* reaction of HF2⁻(aq) with the silicon nitride model cage Si4(NH)6 that breaks the Si–N bond of SiF-NH at one corner (remaining corners terminated with H), 3 further explicit waters, etchant at 1 mol/L, an alternative to the lowest path found, associative path: ωB97M-V/C-PCM//B3LYP-D4 (remark: this method missed its lab check; ωB97M-V's Si-N barriers are far below those from measured etch rates) ΔG‡(25 °C, largest rise from reactants or any earlier minimum) 75.5 kJ/mol
* low-density a-InGaZnO4 model with ρ = 4.75 g·cm⁻³, In atom (with a share of the trapped electrons; neighbours O at 2.02, 2.03 and 2.12 Å; nearest metal Ga at 2.80 Å; 1.83 Å from the defect) at an O vacancy (charge 0; the missing O was bonded to 2 In and 1 Ga; nearest metals In at 1.7 Å, Ga at 1.7 Å, In at 1.8 Å, Zn at 3.4 Å and In at 3.8 Å): LAK ΔSCF on r2SCAN geometries (remark: not checked against measurements; a learned potential made the glass) indium 3d core-level binding energy minus its mean value in the film without defects -0.04 eV
* gaseous TeH(SiMe3), name: hydrido(trimethylsilyl)tellurium: ωB97X-D3(BJ) zero-point energy 3.238 eV
* gas-phase reaction [AlH2(OEt)]2 → 2 AlH2(OEt): ωB97M-V//PBE0-D3(BJ) (remark: not checked against measurements) enthalpy change of dissociation at 298 K 247.3 kJ/mol, ΔGr at 298 K and 1 bar 188 kJ/mol, ΔGr at 500 K and 1 bar 146 kJ/mol, ΔGr at 700 K and 1 bar 105 kJ/mol